As measured, ZrCl4 (P2/c) has a formation enthalpy of -2.031 eV/atom (monoclinic, 298 K). Calculations on monoclinic ZrCl4 (zirconium tetrachloride) in P2/c with r2SCAN+rVV10 yield a formation energy of -2.16 eV/atom.
With r²SCAN, we obtain for α-silver gallium oxide a formation energy of -1.42 eV/atom.